Calculations on the reaction O-SiMe2(NMe2)* + HCOOH → O-SiMe2(O2CH)* + HNMe2 (co-reactant's ligand exchange; following O-H* + SiMe2(NMe2)2 → O-SiMe2(NMe2)* + HNMe2; the grafted Si is bonded to one O of the surface) on hydroxylated α-cristobalite SiO2(101) with 4.9 single silanols per nm² (1.63 nm² surface cell) with RPBE//r²SCAN+rVV10 (remark: r2SCAN+rVV10 missed its lab check on barriers; the saddle may be that of another motion) yield an activation energy from the adsorbed state of 0.69 eV, a transition-state energy relative to the separated reactants of 0.75 eV, a reverse barrier height with respect to the products in their adsorbed state of 0.89 eV and a maximum uphill energy along the full pathway through desorption, from any state to any later one of 0.75 eV.
With harmonic transition-state theory on rev-vdW-DF2, we obtain for the reaction Cu(acac)2* → Cu(CH3C(O)CHC(CH2)O)(acac)* + H* on Al-terminated θ-CuAl2(001) precovered with 2.7 CH3CH(CH2)CH3 per nm² (1.83 nm² cell, acac: acetylacetonate) (remark: this method missed its lab check on clean surfaces' barriers; the surface itself rearranges; it may split as it lands; the search may have missed a lower arrangement of the layer; may be too fast, as any rise to the separated fragments isn't counted) a log10 kf(200 °C) in s⁻¹ of 2.9, a log10 kf(300 °C) in s⁻¹ of 4.5 and a log10 kf(400 °C) in s⁻¹ of 5.6.
Calculations on gaseous GaMe(tBu) (name: (tert-butyl)(methyl)gallium) with binary-encounter-Bethe (BEB) theory on Hartree-Fock orbitals with an ωB97M-V threshold (remark: not checked against measurements) yield a total electron impact ionisation cross-section at 8 eV of 0.268 Å², a total electron impact ionisation cross-section at 10 eV of 0.745 Å², a total electron impact ionisation cross-section at 12 eV of 1.36 Å², a total electron impact ionisation cross-section at 15 eV of 2.77 Å², a total electron impact ionisation cross-section at 20 eV of 6.56 Å² and a total electron impact ionisation cross-section at 30 eV of 11.9 Å².
With transition-state theory on rev-vdW-DF2//r²SCAN+rVV10, we obtain for the reaction AcOH → OAc* + H* (by O-H scission, opening one of the surface's Si-N bonds; AcOH = acetic acid) on amorphous Si3N4 with 4.3×10¹⁴ cm⁻² NH2 and 4.3×10¹⁴ cm⁻² NH (1.16 nm² supercell, gas pressure 10 Pa) (remark: this method missed its lab check on sticking probabilities; its edge-sharing tetrahedra may be unusually reactive; one patch of a glass that a learned potential made; the slab has a lower form; with estimated vibrations) a log10 of the first-order rate constant for reaction of the adsorbed species, in s⁻¹, at 250 °C of 8.4.
Calculations on MoOCl4* + SiCl3* → MoOCl3* + SiCl4* on tetragonal MoSi2(112) (Si termination) with RPBE//rev-vdW-DF2 (remark: this method puts whole depositions too far uphill; the surface itself rearranges) yield a ΔE of reaction with adsorbates at infinite separation of 0.27 eV.
Calculations on the MnP-type NiSi(010) / one sheet of graphene / MnP-type NiSi(010) junction (stacking order bottom→top, 3:16:3 surface-cell matching, strains up to 1.9%, each layer's close-packed direction rotated by 10°, then 10°, relative to the one beneath, sheet aligned by its zigzag rows) with rev-vdW-DF2 (remark: the same calculation in r2SCAN missed its lab check; an idealized interface; a lower structure may exist) yield a work of adhesion (between the graphene and the upper NiSi) of 0.35 J/m².
Calculations on trisilylamine adsorbed on bare β-Ga2O3(010) (associative (non-dissociative) adsorption at 0.73 nm⁻²) with r²SCAN+rVV10 (remark: the surface is metastable, as it has a lower form; at best metastable, as a reacted form is lower in r2SCAN+rVV10) yield a shortest interfacial Si-O bond, adsorbate Si to substrate O of 1.78 Å, a shortest interfacial H-Ga bond, adsorbate H to substrate Ga of 1.76 Å, a maximum change in Si–H bond length upon adsorption of 0.193 Å and a maximum change in Si–N bond length upon adsorption of 0.133 Å.
Calculations on the gas-phase dissociative electron attachment e⁻ + Ge(OEt)2 → Ge(OEt) + OEt⁻ with ωB97M-V//ωB97X-D3(BJ) (remark: not checked against measurements) yield a reaction threshold energy from thermochemistry at 0 K of 2.34 eV.
With transition-state theory on optB88-vdW//r²SCAN+rVV10 (no better than guessing on published processes), we obtain for the initial uptake of HfI4 with no inhibitor on bare W(110) versus amorphous SiO2 with 4.1 OH per nm² (precursor at 10 Pa) (remark: r2SCAN+rVV10 missed its lab check on sticking probabilities; first steps on ideal surfaces, not a film's selectivity; one patch of a glass that a learned potential made; the reference surface relaxed to a lower form; the slab has a lower form; this approach missed its lab check on selectivity; uptake on W(110) may be too high) a log10 of the relative uptake rate on W(110) versus SiO2 at 150 °C of 0.0, a log10 of the relative uptake rate on W(110) versus SiO2 at 250 °C of 0.0 and a log10 of the relative uptake rate on W(110) versus SiO2 at 350 °C of 0.0.
Calculations on the isolated neutral Na–Ru diatomic system (lowest-lying state found, classical elastic scattering, repulsive part of the interaction, Na initially at rest, vs. Ru lab kinetic energy) with scalar-relativistic r²SCAN (remark: not checked against measurements) yield a cross-section for nuclear stopping at an energy of 540 eV of 553 eV Å², a cross-section for nuclear stopping at an energy of 1619 eV of 959 eV Å², a cross-section for nuclear stopping at an energy of 5396 eV of 1580 eV Å² and a cross-section for nuclear stopping at an energy of 16189 eV of 2240 eV Å².
Calculations on the reaction OH* + BuNH2 → C4H10N* + H2O (BuNH2 = butylamine) on OH-terminated amorphous Al2O3 (7.2 OH nm⁻²) (1.11 nm² supercell) with ωB97M-V//r²SCAN+rVV10 (remark: r2SCAN+rVV10 missed its lab check on barriers; one patch of a glass that a learned potential made; the slab has a lower form) yield an activation barrier from the adsorbed state of 1.80 eV and a transition-state energy relative to the separated reactants of 0.06 eV.
Calculations on a C atom (in C14H16Ru; bonded to 2 C and Ru, and to 2 Ru of the surface) of reacted Ru(EtCp)2 (split into C14H16Ru (on Ru) and 2 × H (on Ru)) on Ru(0001) (clean surface) (surface concentration Γ = 0.99 nm⁻²) with RPBE ΔSCF on r²SCAN+rVV10 geometries (remark: not checked against measurements; other products may be lower) yield a C 1s chemical shift ΔEb against C with H, 2 C and Ru neighbours (the heavy ones at 1.43, 1.43 and 2.18 Å) in Ru(EtCp)2 vapour, corrected by adding the work function of the adsorbate-free substrate of -0.61 eV.